HSE06 predicts that a (010) film of Ca2VO4 (about 14 Å thick (on the ordered crystal's own axes), with Pb for the outermost Ca) (remark: doubtful) has an electron affinity χ of 3.6 eV.

SOGGA gives the (100) face of ordered Hg₀.₈Zn₀.₂S (I4̄m2) (6.1 Å slab) an electron affinity χ of 4.5 eV.

mBEEF predicts that the (001) face of LiInSi₂O₆ (C2/c) (10.1 Å slab) has an electron affinity χ of 4.2 eV.

r2SCAN+D3(BJ) gives an isolated sheet of Bi₂O₂ClBr (P4mm) (1-layer) an electron affinity χ of 4.6 eV.

HISS gives the (100) surface of Cs2TeCl4Br2 (I4/mmm) (7.5 Å film) an electron affinity χ of 3.4 eV.

LDA gives the (112̄0) face of wurtzite aluminium phosphide (P6₃mc) (15.4 Å slab) an electron affinity χ of 4.0 eV.

HSE06 gives the (100) face of Rb₄GaI₅ (I4) (11.2 Å slab) an electron affinity χ of 1.3 eV.

vdW-DF3-opt2 predicts that the (100) face of BaSnNb₂O₈ (C2/m) (13.5 Å slab) has an electron affinity χ of 4.7 eV.

LDA+U predicts that an isolated sheet of PuI₃ (plutonium triiodide) (Cmcm) (1-layer) has an electron affinity χ of 5.1 eV.

LAK predicts that the (110) face of pyrite-type zinc peroxide (8.6 Å slab) has an electron affinity χ of 3.8 eV.

r2SCAN+D3(BJ)-ATM predicts that an isolated sheet of Na₂ZrCl₆ (sodium zirconium chloride) (R3̄) (3-layer slab) has an electron affinity χ of 4.3 eV.

HSE06 gives the (010) surface of MgCdS2 (Cm) (4.1 Å film) an electron affinity χ of 3.2 eV.